{"formula": "a-InGaZnO4 at a low density of 5.53 g/cm³", "case": "In atom (bonded to 5 O; 2.60 Å from the defect) at interstitial H (charge +1; as a hydroxyl; nearest metals In at 2.6 Å, In at 2.6 Å, In at 2.7 Å, Ga at 2.8 Å and Ga at 2.8 Å)", "xc": "DFT-r2SCAN", "remark": "such values missed their lab check, which had only other elements; a learned potential made the glass; includes a lasting rearrangement of the glass", "C_Q(¹¹⁵In) [MHz]": 251, "EFG asymmetry parameter η": 0.71}